HSE06 gives Cd7BeS6Se2 (P3m1) (-2% biaxial strain in the (11-20) plane) a theoretical energy gap of 1.7 eV.

r2SCAN predicts that BaAg₂IrF₈ (P2/m) has a total magnetic moment per atom of 0.1 μ_B/atom.

r2SCAN gives Ni2InSn3 (P42/mcm) a mean atomic volume of 20 Å^3/atom.

mBEEF predicts that Hf₂ZrVO₈ (P4̄2m) has a total magnetic moment per atom of 0.1 μ_B/atom.

SCAN predicts that VTi₂SiC₄ (P3m1) (remark: doubtful: it includes the strain energy of another functional's geometry) has an E_f of -0.2 eV atom⁻¹.

r2SCAN gives TiAl2 (I41/amd) an electronic DOS in a window of about ±0.4 eV centered on the Fermi energy of 0.416 states/eV per atom.

r2SCAN predicts that Ag₂SiSe₃ (Cc) (under an applied pressure of 1.5 GPa) has a theoretical energy gap of 1.5 eV.

LDA gives CrRuGa (P3m1) (remark: doubtful) a total magnetic moment per atom of 0.2 μ_B/atom.

PBEsol predicts that Ni3In (P63/mmc) (spins alternating (0001) planes) has a total magnetic moment per atom of 0.0 μ_B/atom.

HSE06 gives BaFePtO₆ (P3̄1c) a total magnetic moment per atom of 0.2 μ_B/atom.

PBEsol gives Mn2IrAl2B2 (Cmmm) a total magnetic moment per atom of 0.1 μ_B/atom.

LAK gives ZrSc₃N₄ (Pm3̄m) an E_f of -2.1 eV atom⁻¹.

PBEsol+DMFT gives CaVMnP₂ (I4̄m2) a largest paramagnetic-state d-shell local moment at long times of 1.680 μ_B, a largest equal-time local magnetic moment of any d shell of 2.465 μ_B and a m*/m_band of 2.745.

r²SCAN+D3(BJ) gives CSe₂ (Cmce) a mean atomic volume of 29 Å^3/atom.

r²SCAN+rVV10 predicts that Cd5MnPt6 (Immm) has a total magnetic moment per atom of 0.4 μ_B/atom.

r2SCAN gives AgCd₂InSe₄ (I4̄2m) a theoretical energy gap of 0.6 eV.